We ran PBEsol on Ga1 Ni2 Zn1 in #194 and found that its formation energy from the elements is -0.26 eV per atom.
When Cu3 Mg2 Ni1 in #164 is calculated with PBEsol, the formation energy from the elements is 0.17 eV per atom.